First-principles data

| Compound | Space group | Case | Functional | Result |
|---|---|---|---|---|
| IrPdIn₂ | P4/mmm, No. 123 | - | r2SCAN+rVV10 | net magnetic moment μ 0.0 μ_B/atom |
| VO₂F | Cc, No. 9 | - | HSE06 | calculated Eg 3.0 eV |
| MgSb2 | I4122 | temperature: 300 | derived from AMSET without the carriers' screening of phonons (r2SCAN's bands fitted to HSE06's, with spin-orbit coupling), and from the phonons' Boltzmann equation (r2SCAN+rVV10) | ZT_max (n-type, T = 600 K, κph scaled from 300 K) 1.07 |
| CsScHf₃O₈ (201̄) surface | Cm, No. 8 | - | r2SCAN | specific surface energy 0.8 J m-2 |
| Co₂C | Pnnm, No. 58 | - | r2SCAN | spectral width of the hyperbolic region 0.00 eV; chroma 2; lightness index L* 76; CIELAB red–green component -1; colour coordinate b* 2; lowest plasma energy Ep over electric-field directions 1.95 eV |
| ZnGaAsS | R3m, No. 160 | - | r2SCAN+rVV10 | ΔEf -0.7 eV atom⁻¹ |
| Sc5Zr2TiN8 | I4/mmm | spin-orbit: if heavy | anisotropic Eliashberg theory in r2SCAN | anisotropic Eliashberg Tc (r2SCAN, with any spin-orbit correction) 1.5 K |
| ScHf2N3 | I4/mmm | (110) surface | r2SCAN | workfunction 1.9 eV |
| MnTiGeO₅ (100) surface | P1̄, No. 2 | - | r2SCAN+U | IP 5.8 eV |
| Ac₃SbO₃ | Pnma, No. 62 | - | r2SCAN | ρ_calc 8.14 g/cm^3; energy relative to the most stable decomposition products 10 meV atom⁻¹; cohesive energy (E_coh) 6.11 eV atom⁻¹ |
| Zr₂CoNiGeSb (103) surface | I2₁2₁2₁, No. 24 | no spin | r2SCAN | specific surface energy 2.0 J m-2 |
| TlNbI3Br2Cl | Cc | (10-1) surface | r2SCAN+rVV10 | specific surface energy 0.2 J m-2 |